formula & space group & theory & formation enthalpy [eV atom⁻¹] \\
\hline
SiCH₅Br & Cmc2₁ & r²SCAN+D4 & -0.28 \\